[r²SCAN] FeCoPd4 (P4/mmm): interband imaginary permittivity ε″ at 0.5 eV = 59, interband imaginary permittivity ε″ at 0.75 eV = 37, interband imaginary permittivity ε″ at 1 eV = 31, interband imaginary permittivity ε″ at 1.25 eV = 32, interband imaginary permittivity ε″ at 1.5 eV = 26, interband imaginary permittivity ε″ at 2 eV = 22
[r2SCAN+rVV10] K2SrCd2S4 (C2/m): average volume per atom = 27 Å³/atom